Simulation summary

| formula | symmetry | system | observed | method | remark | result |
|---|---|---|---|---|---|---|
| trigonal Mg$_2$ZnPb$_3$Se$_3$Te$_3$ | #157 | - | - | HSE06 | - | formation energy per atom -0.7 eV/atom |
| BaSrCa2Sb2O | I4mm | -1.2% biaxial strain in the (001) plane | - | HSE06 | - | cell volume per atom 29 Å3/atom |
| monoclinic MnGaP$_2$O$_8$ | #5 | - | - | PBEsol | - | lowest zone-center optical phonon frequency (negative if imaginary) 80.33 1/cm |
| trigonal VMo$_2$ | #164 | - | - | PBEsol | - | Debye temperature derived from elastic moduli 456.5 K |
| trigonal Ni$_2$Ga$_2$Ge | #164 | - | - | r²SCAN | - | ρλ figure of merit for c-axis transport 21.52 10⁻¹⁶ Ω m² |
| monoclinic GaAl$_3$PAs$_3$ | #8 | -0.5% (010) biaxial strain | - | r²SCAN | - | maximum distance from P to its first-shell neighbors 2.397 angstrom; relative change in the (010) interplanar spacing 0.289 % |
| tetragonal Ti$_8$Fe$_2$ZnCd | #139 | under uniaxial strain of -0.75% in the [001] direction | - | PBEsol | - | cell volume per atom 15 Å3/atom |
| orthorhombic ordered Nb$_{0.25}$Ta$_{0.75}$ | #71 | under 8 GPa | - | r2SCAN+SOC | - | theoretical band gap 0.0 eV |
| monoclinic MgPb$_2$SnSe$_4$ | #12 | under 1 GPa | - | PET-OMat-S (machine-learned potential) | - | lowest zone-center optical phonon frequency (negative if imaginary) 45.69 1/cm |
| tetragonal TiPt$_8$ | #139 | - | - | r2SCAN-L | - | formation energy per atom -0.4 eV/atom |
| La2PtSe | P4/mmm | - | - | PBEsol | - | formation energy per atom -1.5 eV/atom |
| Na2PbZnF6 | Fm-3m | - | - | PET-MAD-S 1.6+D3(BJ) (machine-learned potential) | without LO-TO splitting | top zone-centre optical mode 518 1/cm |
| HfNbWAl9 | Fmm2 | - | - | PBEsol | doubtful | ρ(300 K) 42 μΩ-cm |
| R-Nb$_2$O$_5$ | - | under uniaxial strain of -2% in the [001] direction | unstrained Nb2O5 (orthorhombic, Pbam): band gap = 3.5 eV | r²SCAN | - | theoretical lowest direct band-gap energy E$_{dir}$ 3.261 eV |
| rhombohedral Pb$_3$Sn$_2$Se$_4$Te | #160 | - | - | HISS | - | electron effective mass 0.18 m0 |
| trigonal Sr$_2$CdI$_6$ | #162 | - | - | rVV10 | - | stiffness matrix element C44 5.18 GPa; max. Γ phonon freq. (computed cell) 138.2 1/cm; polycrystalline Poisson's ratio ν (Hill average) 0.310 |
| WPt3S8 | P-3m1 | - | - | GFN1-xTB (tight binding) | doubtful: it relaxed to a cell whose proportions differ from the given one's by over 8% | lowest zone-center optical phonon frequency (negative if imaginary) -26.82 1/cm |
| trigonal Mo$_2$CrS$_2$Se$_4$ | #156 | -3% (0001) biaxial strain, out-of-plane dimension fixed | - | HSEsol | not the ground state; doubtful | theoretical lowest direct band-gap energy E$_{dir}$ 0.173 eV |
| W3Mn | Cmmm | - | - | r2SCAN+rVV10 | - | cell volume per atom 15 Å3/atom |
| Cs2NaLuCl6 double perovskite | Fm-3m | - | - | r²SCAN | - | cell volume per atom 30 Å3/atom |
| orthorhombic Ba$_2$CuPdGe$_6$ | #38 | - | - | HSE06 | - | N(E) within ~0.2 eV of E$_F$ 0.276 states/eV per atom |
| trigonal Hf$_2$WSSe$_5$ | #156 | - | - | HSE06 | doubtful: it includes the strain energy of another functional's geometry | formation energy per atom -1.1 eV/atom |
| monoclinic YAl$_2$GaN$_4$ | #6 | - | - | LDA | - | hole eff. mass (directional harmonic avg.) 2.247 m0 |
| BaCuAlSi2 | I-4m2 | - | - | LDA | - | lowest zone-center optical phonon frequency (negative if imaginary) 37.69 1/cm |